DFT results

Crystal	Symmetry	Functional	Formation energy from the elements [eV/atom]
La3O4I	P4/mmm	DFT (r2SCAN)	-3.46
ordered TlIn16Se7.5S15.5	Pm	hybrid DFT (HSE06)	-0.61